First-principles data

formula & case & method & remark & result \\
\hline
solid Tm(C2H12B2N)3(thf) (C2H12B2N has SMILES [BH3-][N+]([BH3-])(C)C) & molecular crystal, space group P21/c, 4 formula units per primitive cell & rev-vdW-DF2 & this method missed its lab check on differences between like compounds; this functional's sublimation energies depend on the pseudopotentials & ΔH$_{sub}$(298 K) 156.0 kJ/mol \\
non-crystalline In–Ga–Zn oxide with [In]:[Ga]:[Zn] = 3:2:1 & O atom (bonded to 2 In and 2 Ga; 3.39 Å from the defect) at an O vacancy holding one H (charge +1; as H on metal; the missing O was bonded to 2 In, 1 Ga and 1 Zn; nearest metals Ga at 1.9 Å, Zn at 2.1 Å, In at 2.3 Å, In at 2.7 Å and In at 3.2 Å) & HSE06 on r²SCAN geometries & such values missed their lab check; a learned potential made the glass & ¹⁷O quadrupolar coupling constant C_Q 2.84 MHz \\